Calculated properties

## Au(111) on Al2SiO5(101) (andalusite structure)
r2SCAN+rVV10 results
remark: this method failed a lab check: a work of adhesion's change between two substrates
W_sep: 0.48 J/m²
work of adhesion (capped at twice the metal surface energy): 0.48 J/m²
θ_c: 127 deg

## P63/mmc CrSb(10-11) on Fm-3m HfN(100)
r2SCAN+rVV10 results
W_sep: 2.10 J/m²
shortest distance across the interface: 2.03 Å
work function difference (film minus the substrate): 1.37 eV